{"compound": "BaZn(CO₃)₂", "space_group": "R3̄c", "method": "GGA-PBE", "magnetic moment per atom [μB/atom]": 0.00}
{"compound": "SmFeSb₂", "space_group": "P4/nmm", "method": "GGA-PBE", "remark": "4f moments left out", "magnetic moment per atom [μB/atom]": 0.00}
{"compound": "ordered CrAs₀.₅P₁.₅", "space_group": "Pm", "method": "r²SCAN", "magnetic moment per atom [μB/atom]": 0.00}
{"compound": "CsRhO₂", "space_group": "P6₃/mmc", "method": "r2SCAN+rVV10", "magnetic moment per atom [μB/atom]": 0.00}
{"compound": "Li₂CoGeO₄", "space_group": "Pc", "method": "r2SCAN+U", "magnetic moment per atom [μB/atom]": 0.00}
{"compound": "FeZrCl₆", "space_group": "P3̄1c", "method": "GGA-PBE", "magnetic moment per atom [μB/atom]": 0.00}
{"compound": "Zr₂Cu₂Be₁₅", "space_group": "R3̄m", "method": "r²SCAN", "magnetic moment per atom [μB/atom]": 0.00}
{"compound": "K₄S₃", "space_group": "R3̄m", "method": "r2SCAN+rVV10", "magnetic moment per atom [μB/atom]": 0.00}
{"compound": "Lu₄Bi₃", "space_group": "I4̄3d", "method": "GGA-PBEsol", "magnetic moment per atom [μB/atom]": 0.00}
{"compound": "CaSiN₂", "space_group": "I4̄2d", "method": "r²SCAN", "magnetic moment per atom [μB/atom]": 0.00}
{"compound": "Lu₃Au₃Sb₄", "space_group": "I4̄3d", "method": "r²SCAN", "magnetic moment per atom [μB/atom]": 0.00}
{"compound": "cubic Ca₂Si", "method": "r²SCAN", "magnetic moment per atom [μB/atom]": 0.00}
{"compound": "V5N4", "space_group": "I4/m", "method": "r²SCAN", "magnetic moment per atom [μB/atom]": 0.00}
{"compound": "Ni₃PbBiS₂", "space_group": "R3̄m", "method": "r²SCAN", "magnetic moment per atom [μB/atom]": 0.00}
{"compound": "Ca₂Pb", "space_group": "Fm3̄m", "method": "r²SCAN", "magnetic moment per atom [μB/atom]": 0.00}
{"compound": "B₂O₃", "space_group": "P2₁2₁2₁", "method": "r2SCAN+rVV10", "magnetic moment per atom [μB/atom]": 0.00}
{"compound": "Cs₂CrO₃", "space_group": "C2/m", "method": "r2SCAN+U", "magnetic moment per atom [μB/atom]": 0.00}
{"compound": "CsFe2O3(OH)", "space_group": "P21", "method": "GGA-PBE", "magnetic moment per atom [μB/atom]": 0.75}
{"compound": "RbBaAlF₆", "space_group": "F4̄3m", "method": "r2SCAN+rVV10", "magnetic moment per atom [μB/atom]": 0.00}
{"compound": "LaRh₄Sn₁₂", "space_group": "Im3̄", "method": "DFT-LDA", "magnetic moment per atom [μB/atom]": 0.00}
{"compound": "GdAgS₂", "space_group": "R3̄m", "method": "r2SCAN+rVV10", "magnetic moment per atom [μB/atom]": 0.00}
{"compound": "Ag₂B₃AsS₈", "space_group": "P4̄", "method": "r²SCAN", "magnetic moment per atom [μB/atom]": 0.00}
{"compound": "LaOBr", "space_group": "P4/nmm", "method": "GGA-PBE", "magnetic moment per atom [μB/atom]": 0.00}
{"compound": "CuCr₂O₄", "space_group": "P2₁/c", "method": "PBE+U", "magnetic moment per atom [μB/atom]": 0.71, "lab value": "CuCr2O4 (tetragonally distorted normal spinel, I41/amd): saturation moment per atom 0.071 μB (approximate value)"}
{"compound": "TaNb₂B₂", "space_group": "P4/mbm", "method": "GGA-PBE", "magnetic moment per atom [μB/atom]": 0.00}
{"compound": "epsilon-FeO(OH)", "method": "r2SCAN+U", "magnetic moment per atom [μB/atom]": 0.00}
{"compound": "LuOBr", "space_group": "P4/nmm", "method": "r2SCAN+D4", "magnetic moment per atom [μB/atom]": 0.00}
{"compound": "KBiNi₂O₄", "space_group": "P4/mmm", "method": "r2SCAN+rVV10", "magnetic moment per atom [μB/atom]": 0.00}
{"compound": "LiBaBr3", "space_group": "Pm-3m", "method": "r2SCAN+rVV10", "magnetic moment per atom [μB/atom]": 0.00}
{"compound": "Mn3W2Br12", "space_group": "C2/m", "method": "r2SCAN+U+rVV10", "magnetic moment per atom [μB/atom]": 1.24}
{"compound": "VW₉", "space_group": "I4/mmm", "method": "r²SCAN", "magnetic moment per atom [μB/atom]": 0.00}
{"compound": "CsVI₃", "space_group": "P6₃/mmc", "method": "HSE06+D3", "magnetic moment per atom [μB/atom]": 0.00}